fluorine–oxygen-vacancy complex in the vicinity of the Si(001)–Si4O5N2 interface, 4.7 Å deep in a-Si4O5N2, measured from interface 1 by HSE06 (remark: one site in one model; its depth differs with its charge; not checked against measurements) → F binding energy (positive if bound) relative to interstitial F 4.7 Å into amorphous Si4O5N2, Fermi level at the CBM of Si 1.66 eV